{"formula": "Mo3Si", "sg": "Pm-3n", "case": "Fe diffusion by exchange with a vacancy, on the Mo sublattice, in a pair with one Mo vacancy", "xc": "RPBE on r²SCAN geometries", "remark": "not checked against measurements; an upper bound; activation energies built on it missed their lab check", "migration energy for three-dimensional diffusion [eV]": 2.15, "highest saddle-point energy for solute jumps, relative to the most stable solute–vacancy pair [eV]": 1.53}
{"formula": "diffusion of the pair of substitutional Si and a vacancy on Ta sites along the (10-13) twin boundary in WC-type TaN", "xc": "DFT (PBEsol)", "remark": "not checked against measurements", "migration barrier along [1-210] [eV]": 2.51, "migration barrier along [30-3-2] [eV]": 6.30}
{"formula": "NiAl", "sg": "Pm-3m", "case": "Cr diffusion by exchange with a vacancy, on the Ni sublattice, in a pair with one Ni vacancy", "xc": "RPBE on r²SCAN geometries", "remark": "not checked against measurements; an upper bound; activation energies built on it missed their lab check", "migration energy for three-dimensional diffusion [eV]": 2.48, "highest saddle-point energy for solute jumps, relative to the most stable solute–vacancy pair [eV]": 2.08}
{"formula": "RuAl", "sg": "Pm-3m", "case": "K diffusion by exchange with a vacancy, on the Al sublattice, in a pair with one Al vacancy", "xc": "RPBE on r²SCAN geometries", "remark": "not checked against measurements; a structure wasn't relaxed in its final electronic state; a lower path may be missing; activation energies built on it missed their lab check", "migration energy for three-dimensional diffusion [eV]": 3.21, "highest saddle-point energy for solute jumps, relative to the most stable solute–vacancy pair [eV]": 3.21}
{"formula": "Si vacancy on Si/Ti-terminated C54 TiSi2(100)", "case": "simple bulk cut, cell setting with c > b > a", "xc": "DFT (PBEsol)", "remark": "the same calculation in r2SCAN missed its lab check on pure metals' adatoms; its lowest form is Si vacancy plus Si on Ti's site plus Ti on Si's site; a lower path may exist; may depend on the cell's size; this ideal face wouldn't be stable in equilibrium", "migration energy E_m for motion across [0-11] [eV]": 1.27, "TS energy across [0-11] relative to the unreconstructed defect [eV]": 0.94}
{"formula": "HfO2", "sg": "Pca21", "case": "Co migration by the interstitial mechanism, path: the lowest for long-range travel along one line, charge 0", "xc": "DFT (PBEsol)", "remark": "not checked against measurements", "migration barrier E_m [eV]": 1.57, "activation volume for migration (positive when the barrier increases with pressure) [Å³]": 4.3}
{"formula": "TiB2", "sg": "P6/mmm", "case": "Cr hopping between interstitial positions", "xc": "r2SCAN meta-GGA", "remark": "not checked against measurements", "migration barrier within the (001) plane [eV]": 0.65, "migration energy for three-dimensional diffusion [eV]": 2.18}
{"formula": "CoSi2", "sg": "Fm-3m", "case": "Sb migration by the interstitial mechanism", "xc": "PBEsol on r²SCAN geometries", "remark": "not checked against measurements; a lower, disordered structure isn't counted", "migration energy for three-dimensional diffusion [eV]": 2.21, "dissolution energy of Sb at the rate-limiting saddle point (reference: bulk antimony) [eV]": 5.73}
{"formula": "diffusion of the pair of substitutional Al and a vacancy on Si sites in bulk C11b MoSi2", "xc": "DFT (PBEsol)", "remark": "not checked against measurements", "migration activation energy [eV]": 0.62}
{"formula": "diffusion of the pair of substitutional Cu and a vacancy on Ni sites along the (110) twin boundary in MnP-type NiSi", "xc": "RPBE", "remark": "not checked against measurements", "migration barrier along [001] [eV]": 1.95, "migration barrier along [1-10] [eV]": 1.95, "lowest-direction migration energy relative to bulk [eV]": -0.35, "migration barrier in the easiest direction minus the bulk's, plus the segregation energy [eV]": -0.96}
{"formula": "hexagonal GeO2", "case": "Ar hopping between interstitial positions, path: the lowest for long-range travel along one line, charge 0", "xc": "r2SCAN meta-GGA", "remark": "not checked against measurements", "migration barrier E_m [eV]": 0.21, "activation volume for migration (positive when the barrier increases with pressure) [Å³]": 2.2, "slope of migration energy vs. tensile biaxial strain in the (001) plane [meV/%]": -14, "min. dE_m/dε over orientations (uniaxial stress ∥ [100], tensile ε > 0) [meV/%]": -79, "maximum strain derivative of the migration barrier over orientations, uniaxial stress along [100] (tensile strain positive) [meV/%]": 32}
{"formula": "diffusion of the pair of substitutional Cl and a vacancy on Al sites along the Σ5 (310)[001] symmetric tilt grain boundary in L12 Al3Sc", "xc": "DFT (PBEsol)", "remark": "not checked against measurements; may depend on the cell's width", "migration barrier along [1-30] [eV]": 2.33, "lowest-direction migration energy relative to bulk [eV]": -0.13, "migration barrier in the easiest direction minus the bulk's, plus the segregation energy [eV]": -2.44}
{"formula": "NbN", "sg": "P-6m2", "case": "Pd hopping between interstitial positions", "xc": "PBEsol on r²SCAN geometries", "remark": "not checked against measurements", "migration barrier within the (001) plane [eV]": 1.97, "upper bound on the migration barrier for three-dimensional diffusion [eV]": 2.54, "dissolution energy of Pd at the rate-limiting saddle point (reference: bulk palladium) [eV]": 13.07}
{"formula": "WC", "sg": "P-6m2", "case": "Ir hopping between interstitial positions", "xc": "r2SCAN meta-GGA", "remark": "not checked against measurements", "migration barrier within the (001) plane [eV]": 0.91, "upper bound on the migration barrier for three-dimensional diffusion [eV]": 3.61, "dissolution energy of Ir at the rate-limiting saddle point (reference: bulk iridium) [eV]": 12.55}
{"formula": "ZrSi2", "sg": "Cmcm", "case": "Zr migration by the vacancy mechanism, self-diffusion, axes c < a < b", "xc": "RPBE on r²SCAN geometries", "remark": "not checked against measurements; a lower path may be missing; activation energies built on it missed their lab check", "migration barrier within the (010) plane [eV]": 5.03, "upper bound on the migration barrier for three-dimensional diffusion [eV]": 5.05}
{"formula": "MoN", "sg": "Pnma", "case": "Ta hopping between interstitial positions, lattice constants b < c < a", "xc": "RPBE on r²SCAN geometries", "remark": "not checked against measurements; the perfect host can distort, which makes this less sure", "migration energy along [100] [eV]": 2.26, "migration energy for three-dimensional diffusion [eV]": 2.53, "dissolution energy of Ta at the rate-limiting saddle point (reference: bulk tantalum) [eV]": 8.82, "true interstitial energy above the ground-state configuration on a host lattice site [eV]": 1.75, "interstitial migration energy E_m along a path that never takes a substitutional site [eV]": 3.84}